Simulation summary

low quartz (silicon dioxide), defect pair of a lithium interstitial and silicon-site aluminum, charge -1, spin 1/2, about C1 symmetry, nucleus: Al with 4 O at 1.70 to 1.76 Å and 1 Li at 2.56 Å, part of the defect, 5.06 Å from the atom with the most spin by PBEsol on HSE06 geometries (remark: this charge is never the stable one; the isotropic part lacks core polarization) -> isotropic ²⁷Al hyperfine coupling a 0.74 MHz, axial ²⁷Al hyperfine coupling b (A∥ = a + 2b) 0.16 MHz